Simulation summary

According to r²SCAN, the lanthanum yttrium tantalum oxide LaY2TaO7 in Cmcm has a hole Frohlich coupling of 3.88, a hole polaron binding of 288 meV, a hole polaron mass of 5.3 m_e and a mean longitudinal polar phonon of 70 meV.